amorphous phase of InGaZnO₄ (3 K/ps quench), O atom (bonded to 2 In and 1 Zn; to 2 In and 2 Zn without the defect; 3.19 Å from the defect) at an O vacancy (charge +2; the missing O was bonded to 1 In, 1 Ga and 1 Zn; nearest metals Ga at 2.2 Å, In at 2.3 Å, Zn at 2.3 Å, Zn at 2.7 Å and Zn at 3.2 Å)
functional: LAK on r2SCAN geometries
remark: such values missed their lab check; a learned potential made the glass
C_Q (e²qQ/h) of ¹⁷O: 3.98 MHz